At the r2SCAN meta-GGA level, BeZn3S4 [P-43m] shows a largest normal-mode wavenumber at the simulation cell's Brillouin-zone center of 495.5 cm-1, a νH of 0.285, a longitudinal acoustic velocity (polycrystalline average) of 6.080 km/s, a transverse acoustic velocity vT in polycrystalline form of 3.333 km/s and a Debye temperature derived from elastic moduli of 421.4 K. According to TM, the (110) surface plane of tetragonal NbPdGa [No. 107] (film thickness 8.2 Å) (remark: doubtful: it includes the strain energy of another functional's geometry) has an E_surf of 2.18 J/m². At the r2SCAN+D3(BJ) level, Ir substituting for Si (site 2 of 2) in SiO2 [C2/c] (1 in 18) (remark: doubtful: the cell isn't fully relaxed) shows a total magnetic moment per cell of 1 Bohr magnetons and a maximum atom-resolved spin moment of 0.396 Bohr magnetons. According to PET-OMat-S (machine-learned potential), Cd substituting for Al (site 3 of 3) in Ga2Al3BAs6 [Cm] (1 in 18) has a ΔE_sub of 0.99 eV. At the MS-PBEl level, As substituting for Si (site 5 of 13) in Sn3Si13 [Cm] (1 in 26) shows a calculated largest gap near EF of 0.265 eV and a calculated E_LUMO − E_HOMO of 0.000 eV. According to DFT-LDA, hexagonal VFeSb [No. 194] (remark: doubtful) has a magnetic moment of 0.00 μ_B/atom. According to HSE06 hybrid DFT, the neutral point defect Sc_Ni in orthorhombic Sc3NiCu2 [No. 65] (simulation box of 24 atoms) has a D(E) averaged from about 0.4 eV below to about 0.4 eV above EF of 0.547 states/eV per atom. At the r2SCAN+rVV10 level, Mg substituting for Ag in Ag2MnF5 [C2/c] (1 in 8) shows a calculated E_LUMO − E_HOMO of 0.442 eV.